Calculated properties

According to SevenNet-l3i5 (machine-learned potential), TaNbSb2O10 (Pm) has a heat of formation of -1.92 eV/atom.
According to MACE-MPA-0 (machine-learned potential), 2H-AlAuO2 has a total energy with respect to the R-3m structure of -0.23 meV per atom.
According to PBEsol, O4SbTa (Cmmm, no. 65) has an a-axis length of 7.058 angstrom, a lattice parameter b of 7.200 angstrom, a c of 3.176 angstrom, a mass per unit volume of 7.547 g cm⁻³ and an average distance from each atom to its closest neighbor of 2.028 angstrom. When O4SbTa (stibiotantalite, Pna21) is measured, the density is 7.5 g/cm³ (single crystal, specific gravity).
At the r2SCAN level, AlGaMgSe4 (I-4, no. 82) (at 1 GPa) shows a relative change in volume ΔV/V_0 of -2.475 %.
At the PBE level, Al9Co3La2 (Cmcm, no. 63) shows a cell volume per atom of 16.8 Å^3/atom.
At the PET-MAD-S 1.6 (machine-learned potential) level, Al2SeTe (P4/mmm, no. 123) (remark: without LO-TO splitting) shows an ω_max(Γ) of 199 cm⁻¹.
According to PBE, TaWO4 (P-421m) (-3% uniaxial strain along [100]) has a computed bandgap energy of 0.00 eV.
At the PBE level, Si4TaW (C2/m, no. 12) (+3% uniaxial strain along [100], other dimensions held) shows a computed bandgap energy of 0.00 eV.